{"compound": "SrHfO3 (perovskite) with vacancy concentrations of 1/8 V_Sr and 1/8 V_O per formula unit", "system": "most favorable arrangement found, cell and ions relaxed, space group Pm, pseudo-cubic axes with a ≤ b ≤ c, monodomain fixed-strain response at 0 K", "method": "LDA", "remark": "the same calculation in r2SCAN+rVV10 missed its lab check", "orientationally averaged static dielectric constant": 23.9, "static dielectric tensor component ε_aa": 24.1, "static permittivity in the b direction": 22.9, "static k value in the c direction": 24.5}
{"compound": "monoclinic (P21/c) Hf0.5Zr0.5O2 with Al on 3.12% of the cation sites and Ta on 3.12% of the cation sites", "system": "stress-free, one quasi-random Hf15Zr15AlTaO64 cell", "method": "r2SCAN", "mean static dielectric constant at fixed strain": 19.2, "lowest principal static dielectric constant at constant strain": 15.9, "intermediate principal static κ at fixed strain": 19.9, "greatest principal value of the static relative permittivity tensor at zero strain change": 21.7}
{"compound": "perovskite SrTiO3 with 7 Ba for Sr in 8 formula units", "system": "one quasi-random cell, stress-free, space group R3m, pseudocubic axes a ≤ b ≤ c, single domain at 0 K and fixed strain", "method": "r²SCAN+rVV10 with PBEsol's Born charges and ε∞", "remark": "this method missed its lab check; the cell is polar, so this may be a frozen ferroelectric's response; omits the quantum motion that keeps real SrTiO3 non-polar", "orientationally averaged static dielectric constant": 57.6, "static dielectric tensor component ε_aa": 57.6, "static permittivity in the b direction": 57.6, "static k value in the c direction": 57.6}
{"compound": "tetragonal HfO2:Gd,Ta (P42/nmc, 12.5% Gd and 12.5% Ta relative to all cations)", "system": "stress-free, Hf24Gd4Ta4O64 SQS supercell, one configuration", "method": "PBEsol", "remark": "the same calculation in r2SCAN+rVV10 missed its lab check; the tetragonal cell is distorted, and is tetragonal only on average", "mean static dielectric constant at fixed strain": 46.5, "lowest principal static dielectric constant at constant strain": 27.8, "intermediate principal static κ at fixed strain": 45.8, "greatest principal value of the static relative permittivity tensor at zero strain change": 65.9}
{"compound": "Hf0.5Zr0.5O2:Ba (Pca2₁, 3.12% cation-site substitution, 1.56% of O sites vacant for charge balance)", "system": "(001) epitaxial film, -3% biaxial strain, alloy modeled by one Zr16Hf15BaO63 SQS", "method": "PBEsol", "remark": "not checked against measurements", "mean static dielectric constant at fixed strain": 22.6, "low-frequency dielectric constant along the growth direction at constant strain": 25.3, "mean electronic dielectric constant": 5.34, "ε_aa(0) at fixed strain, a being the long axis": 19.6, "static dielectric constant along b at fixed strain": 22.8, "ε_33^S (static, polar axis c)": 25.3}
{"compound": "oxygen-deficient ferroelectric o-phase Hf0.5Zr0.5O2 (Pca2_1), uncompensated, O-site vacancy fraction 3.12%", "system": "stress-free, Hf16Zr16O62 SQS supercell, one configuration", "method": "PBEsol", "remark": "not checked against measurements", "mean static dielectric constant at fixed strain": 24.2, "mean electronic dielectric constant": 5.81, "ε_aa(0) at fixed strain, a being the long axis": 21.6, "static dielectric constant along b at fixed strain": 26.4, "ε_33^S (static, polar axis c)": 24.4}
{"compound": "monoclinic HfO2 (P21/c) alloyed with Ce at 6.25% of the metal sites", "system": "epitaxially strained to the (111) plane of the polar phase at -2% biaxial strain, in its own lowest-energy orientation, single Hf30Ce2O64 SQS", "method": "LDA", "remark": "not checked against measurements; the monoclinic phase is strongly distorted", "mean static dielectric constant at fixed strain": 22.7, "static out-of-plane κ at fixed strain, long axis ≈55° and twofold axis ≈55° from the film normal, normal within its acute angle": 22.2, "mean electronic dielectric constant": 5.15, "lowest principal static dielectric constant at constant strain": 16.7, "intermediate principal static κ at fixed strain": 21.3, "greatest principal value of the static relative permittivity tensor at zero strain change": 30.0}
{"compound": "monoclinic P21/c Hf0.5Zr0.5O2 with 6.25% cation-site Sr doping and 3.12% of O sites vacant for charge compensation", "system": "stress-free, Hf15Zr15Sr2O62 SQS supercell, one configuration", "method": "r²SCAN+rVV10", "mean static dielectric constant at fixed strain": 18.6, "lowest principal static dielectric constant at constant strain": 15.5, "intermediate principal static κ at fixed strain": 19.7, "greatest principal value of the static relative permittivity tensor at zero strain change": 20.4}
{"compound": "polar orthorhombic (Pca21) HfO2 with La on 6.25% of the cation sites, Ce on 3.12% of the cation sites and compensating vacancies on 1.56% of the O sites", "system": "stress-free, one quasi-random Hf29La2CeO63 cell", "method": "r²SCAN+rVV10", "mean static dielectric constant at fixed strain": 22.7, "ε_aa(0) at fixed strain, a being the long axis": 20.2, "static dielectric constant along b at fixed strain": 24.0, "ε_33^S (static, polar axis c)": 24.1}
{"compound": "monoclinic ZrO2 (P21/c) alloyed with Ti at 6.25% of the metal sites", "system": "epitaxially strained to the (001) plane of the polar phase at -2% biaxial strain, in its own lowest-energy orientation, single Zr30Ti2O64 SQS", "method": "LDA", "remark": "not checked against measurements", "mean static dielectric constant at fixed strain": 19.6, "static ε_zz at fixed strain, z along the film normal, the long axis along z and the twofold axis normal to z": 16.2, "mean electronic dielectric constant": 5.47, "lowest principal static dielectric constant at constant strain": 16.0, "intermediate principal static κ at fixed strain": 20.7, "greatest principal value of the static relative permittivity tensor at zero strain change": 22.1}
{"compound": "tetragonal (P42/nmc) phase of HfO2 doped with Be on 6.25% of cation sites, with 3.12% of the O sites vacant for charge compensation", "system": "stress-free, Hf30Be2O62 SQS supercell, one configuration", "method": "r2SCAN", "remark": "the same calculation in r2SCAN+rVV10 missed its lab check; the tetragonal cell is distorted, and is tetragonal only on average", "mean static dielectric constant at fixed strain": 31.7, "lowest principal static dielectric constant at constant strain": 21.6, "intermediate principal static κ at fixed strain": 29.6, "greatest principal value of the static relative permittivity tensor at zero strain change": 44.0}
{"compound": "monoclinic P21/c ZrO2 with 6.25% cation-site Sc doping and 1.56% of O sites vacant for charge compensation", "system": "epitaxially strained to the (111) plane of the polar phase at 0% biaxial strain, in its own lowest-energy orientation, single Zr30Sc2O63 SQS", "method": "r2SCAN", "remark": "not checked against measurements; the monoclinic phase is strongly distorted", "mean static dielectric constant at fixed strain": 27.6, "static out-of-plane κ at fixed strain, long axis ≈55° and twofold axis ≈55° from the film normal, normal within its acute angle": 23.1, "mean electronic dielectric constant": 4.80, "lowest principal static dielectric constant at constant strain": 17.6, "intermediate principal static κ at fixed strain": 25.4, "greatest principal value of the static relative permittivity tensor at zero strain change": 39.8}